Relaxed structures from a DFT study of these cases:
- the reaction Al(N2H4)* + N2H4(g) → Al(N2H4)2* at a top Al atom (originally bonded to 3 F and 3 O) on fluorinated α-Al2O3(0001), with 10.2 F per nm²
- the reaction Al(N2H4)2* + 3 F* → Al vacancy + AlF3(N2H4)2(g) at a top Al atom (originally bonded to 3 F and 3 O) on fluorinated α-Al2O3(0001), with 10.2 F per nm²
- the reaction Al* + 3 F* → Al vacancy + AlF3(g) at a top Al atom (originally bonded to 3 F and 3 O) on fluorinated α-Al2O3(0001), with 10.2 F per nm²
- the reaction Al* + 3 F* + 2 N2H4(g) → Al vacancy + AlF3(N2H4)2(g) at a top Al atom (originally bonded to 3 F and 3 O) on fluorinated α-Al2O3(0001), with 10.2 F per nm²
- a top Al atom (originally bonded to 3 F and 3 O) carrying 1 N2H4 on fluorinated α-Al2O3(0001), with 10.2 F per nm²
- a top Al atom (originally bonded to 3 F and 3 O) carrying 2 N2H4 on fluorinated α-Al2O3(0001), with 10.2 F per nm²

They can include metastable forms and reference structures, such as a clean host or a free molecule. Learned potentials proposed many of the starting structures, and made any amorphous part.

A slab (Al56F28H8N4O70), relaxed in r2SCAN+rVV10 with the first 42 atoms held:
166
Lattice="12.5758 0 0 -6.2879 10.891 0 0 0 30" pbc="T T F"
F 8.126 1.446 6.001
F 3.639 3.002 6.001
F -0.848 4.56 6
F 7.23 6.113 6.001
F 2.74 7.672 6
F -1.755 9.225 6
F 6.331 10.783 6
Al 0.031 0.167 7.603
Al 8.114 1.724 7.604
Al 3.624 3.28 7.603
Al -0.867 4.836 7.604
Al 7.217 6.391 7.604
Al 2.726 7.947 7.604
Al -1.766 9.503 7.603
F 8.436 0.029 8.319
F 3.944 1.584 8.319
F -0.547 3.14 8.318
F 7.538 4.697 8.318
F 3.046 6.253 8.318
F -1.445 7.808 8.318
F 6.639 9.364 8.318
O 11.106 0.622 8.385
O 1.325 1.072 8.357
O 6.614 2.178 8.385
O 9.409 2.628 8.357
O 2.123 3.734 8.385
O 4.918 4.184 8.357
O -2.368 5.29 8.385
O 0.427 5.74 8.357
O 5.716 6.846 8.385
O -4.065 7.295 8.357
O 1.225 8.402 8.385
O 4.02 8.852 8.357
O -3.267 9.957 8.384
O -0.472 10.407 8.357
Al 5.508 1.033 9.221
Al 1.017 2.589 9.221
Al 9.102 4.145 9.221
Al 4.61 5.701 9.221
Al 0.118 7.257 9.221
Al -4.372 8.813 9.221
Al 3.712 10.369 9.221
Al 2.67 0.475 9.545
Al 10.75 2.028 9.539
Al 1.767 5.133 9.545
Al -2.731 6.695 9.534
Al 5.36 8.249 9.539
Al 0.867 9.808 9.539
Al 6.251 3.581 9.55
O 4.304 0.106 10.474
O 6.819 0.519 10.502
O 9.619 0.908 10.479
O -0.202 1.667 10.471
O 2.325 2.081 10.49
O 5.129 2.452 10.483
O 7.879 3.222 10.469
O 10.409 3.637 10.48
O 0.623 4.008 10.476
O 3.386 4.775 10.466
O 5.913 5.198 10.476
O 8.708 5.57 10.466
O -1.11 6.34 10.455
O 1.423 6.748 10.474
O 4.22 7.125 10.46
O 6.983 7.897 10.458
O -3.064 8.305 10.481
O -0.272 8.685 10.469
O 2.499 9.447 10.462
O 5.021 9.871 10.493
O -4.75 10.242 10.472
Al 0.034 0.02 11.304
Al 8.089 1.572 11.314
Al 3.609 3.117 11.328
Al -0.897 4.686 11.279
Al 7.185 6.237 11.295
Al 2.711 7.779 11.276
Al -1.786 9.346 11.288
Al 0.893 2.598 11.837
Al 8.931 4.176 11.815
Al 4.474 5.686 11.821
Al -0.016 7.242 11.801
Al -4.492 8.809 11.813
Al 3.61 10.358 11.8
Al 5.392 1.047 11.86
O 11.195 0.514 12.65
O 9.179 2.532 12.636
O 4.695 4.054 12.635
O 7.424 4.804 12.647
O -2.318 5.149 12.633
O 0.193 5.595 12.599
O 2.96 6.347 12.65
O 5.759 6.747 12.614
O 8.293 7.158 12.618
O 1.277 8.286 12.584
O 3.807 8.703 12.637
O 6.576 9.487 12.634
O -3.181 9.845 12.613
O 8.415 0.159 12.65
O 1.084 0.967 12.674
O 3.873 1.663 12.659
O 6.709 2.039 12.684
O -0.645 3.21 12.685
O 2.188 3.595 12.653
O -1.509 7.91 12.656
O -0.662 10.269 12.714
Al 10.722 2.086 13.45
Al 0.986 9.9 13.474
Al 2.698 0.532 13.571
Al 1.809 5.193 13.601
Al -2.688 6.782 13.591
Al 5.444 8.352 13.556
Al 6.292 3.662 13.664
Al 3.546 3.09 13.942
Al -0.977 4.673 13.866
Al 7.081 6.248 13.88
Al 2.587 7.759 13.854
Al -1.872 9.299 13.886
Al 6.231 10.869 13.933
Al 8.08 1.617 13.966
F 7.026 0.384 14.711
F 5.107 2.743 14.736
F 0.558 4.295 14.694
F 8.68 5.688 14.663
O -1.343 6.182 14.741
O 1.472 6.67 14.71
O 6.78 7.786 14.717
O -3.023 8.224 14.72
O 2.226 9.288 14.68
O 5.056 9.743 14.72
F -2.213 10.781 14.732
O 2.544 1.907 14.798
O 7.702 3.128 14.812
O 3.157 4.63 14.791
O 5.985 5.151 14.762
F 4.129 7.236 14.826
O 9.711 1.124 14.867
O 10.521 3.519 14.855
F -0.377 8.772 14.92
O -4.801 10.518 14.871
O -0.324 1.455 15.089
Al 3.506 10.256 15.334
Al 4.463 5.545 15.501
Al -0.037 7.063 15.472
Al -4.538 8.785 15.457
Al 8.89 4.05 15.702
Al 1.34 1.322 15.877
Al 10.967 2.204 16.135
H 1.517 3.872 16.329
F 9.474 2.752 16.926
N 1.102 3.133 16.898
F 8.732 5.073 17.001
F 3.337 10.109 16.999
N -0.303 3.48 17.139
H -0.414 4.494 17.051
F 4.347 5.697 17.135
F -0.008 6.792 17.105
F -4.552 8.751 17.103
F 1.367 0.615 17.409
H 10.636 0.237 17.776
H -0.35 0.7 17.825
N 11.261 1.053 17.791
H 1.592 3.13 17.791
H -0.513 3.246 18.125
N 11.073 1.838 19.001
H 10.108 2.156 18.993
H 11.186 1.223 19.801

A slab (Al56F28H8N4O70), relaxed in r2SCAN+rVV10 with the first 42 atoms held:
166
Lattice="12.5758 0 0 -6.2879 10.891 0 0 0 30" pbc="T T F"
F 8.126 1.446 6.001
F 3.639 3.002 6.001
F -0.848 4.56 6
F 7.23 6.113 6.001
F 2.74 7.672 6
F -1.755 9.225 6
F 6.331 10.783 6
Al 0.031 0.167 7.603
Al 8.114 1.724 7.604
Al 3.624 3.28 7.603
Al -0.867 4.836 7.604
Al 7.217 6.391 7.604
Al 2.726 7.947 7.604
Al -1.766 9.503 7.603
F 8.436 0.029 8.319
F 3.944 1.584 8.319
F -0.547 3.14 8.318
F 7.538 4.697 8.318
F 3.046 6.253 8.318
F -1.445 7.808 8.318
F 6.639 9.364 8.318
O 11.106 0.622 8.385
O 1.325 1.072 8.357
O 6.614 2.178 8.385
O 9.409 2.628 8.357
O 2.123 3.734 8.385
O 4.918 4.184 8.357
O -2.368 5.29 8.385
O 0.427 5.74 8.357
O 5.716 6.846 8.385
O -4.065 7.295 8.357
O 1.225 8.402 8.385
O 4.02 8.852 8.357
O -3.267 9.957 8.384
O -0.472 10.407 8.357
Al 5.508 1.033 9.221
Al 1.017 2.589 9.221
Al 9.102 4.145 9.221
Al 4.61 5.701 9.221
Al 0.118 7.257 9.221
Al -4.372 8.813 9.221
Al 3.712 10.369 9.221
Al 2.67 0.475 9.545
Al 10.75 2.028 9.538
Al 6.251 3.581 9.55
Al 1.767 5.133 9.545
Al -2.731 6.695 9.535
Al 5.36 8.249 9.539
Al 0.867 9.808 9.539
O 4.304 0.106 10.474
O 6.819 0.519 10.502
O 9.62 0.908 10.479
O -0.202 1.667 10.47
O 2.326 2.081 10.489
O 5.129 2.452 10.483
O 7.878 3.223 10.468
O 10.409 3.637 10.48
O 0.624 4.008 10.475
O 3.387 4.775 10.466
O 5.913 5.198 10.476
O 8.708 5.57 10.467
O -1.111 6.34 10.455
O 1.423 6.748 10.473
O 4.22 7.125 10.46
O 6.984 7.897 10.459
O -3.064 8.305 10.482
O -0.272 8.685 10.469
O 2.499 9.447 10.462
O 5.021 9.87 10.493
O -4.75 10.242 10.473
Al 0.035 0.02 11.304
Al 8.09 1.572 11.312
Al 3.609 3.118 11.327
Al -0.897 4.686 11.279
Al 7.184 6.237 11.296
Al 2.711 7.779 11.276
Al -1.786 9.346 11.288
Al 0.893 2.598 11.837
Al 8.931 4.177 11.814
Al 4.476 5.686 11.821
Al -0.017 7.242 11.801
Al -4.493 8.809 11.814
Al 3.611 10.358 11.799
Al 5.392 1.047 11.86
O 8.415 0.159 12.649
O 11.196 0.514 12.649
O 9.178 2.532 12.632
O 4.695 4.054 12.635
O 7.425 4.803 12.648
O -2.317 5.149 12.633
O 0.193 5.596 12.599
O 2.961 6.348 12.649
O 5.76 6.746 12.615
O 8.293 7.158 12.62
O 1.277 8.286 12.583
O 3.808 8.704 12.638
O 6.575 9.487 12.636
O -3.182 9.844 12.615
O 1.085 0.967 12.673
O 3.873 1.663 12.659
O 6.709 2.039 12.684
O -0.644 3.21 12.683
O 2.189 3.596 12.652
O -1.51 7.909 12.659
O -0.662 10.269 12.714
Al 10.721 2.088 13.446
Al 0.986 9.899 13.474
Al 2.698 0.533 13.57
Al 1.81 5.193 13.599
Al -2.689 6.78 13.596
Al 5.443 8.35 13.559
Al 6.293 3.661 13.666
Al 3.547 3.091 13.941
Al -0.978 4.673 13.866
Al 7.084 6.245 13.882
Al 2.588 7.759 13.853
Al -1.872 9.299 13.887
Al 6.232 10.869 13.933
Al 8.081 1.617 13.963
F 7.029 0.383 14.711
F 5.108 2.742 14.736
F 0.559 4.295 14.69
F 8.682 5.687 14.666
O -1.341 6.181 14.742
O 1.473 6.67 14.71
O 6.779 7.784 14.717
O -3.023 8.225 14.727
O 2.227 9.286 14.679
O 5.056 9.745 14.726
F -2.213 10.782 14.732
O 2.544 1.909 14.797
O 7.704 3.124 14.814
O 3.158 4.631 14.789
O 5.986 5.149 14.763
F 4.131 7.237 14.824
O 9.717 1.129 14.855
O 10.525 3.515 14.854
F -0.377 8.773 14.92
O -4.8 10.517 14.871
O -0.313 1.453 15.089
Al 3.5 10.264 15.33
Al 4.464 5.545 15.501
Al -0.035 7.064 15.472
Al -4.541 8.784 15.456
Al 8.897 4.03 15.713
Al 1.347 1.319 15.88
Al 10.981 2.194 16.135
H 1.478 3.87 16.304
F 9.504 2.736 16.938
N 1.081 3.138 16.895
F 8.723 5.061 17.002
F 3.32 10.184 16.99
N -0.328 3.467 17.136
H -0.457 4.479 17.061
F 4.344 5.704 17.133
F -0.007 6.805 17.107
F -4.593 8.763 17.103
F 1.438 0.615 17.408
H 11.736 0.053 17.563
N 11.281 0.94 17.782
H 1.576 3.171 17.784
H 10.337 0.664 18.048
H -0.508 3.195 18.119
H 0.322 1.172 18.896
N -0.635 1.518 18.954
H 11.524 1.101 19.78
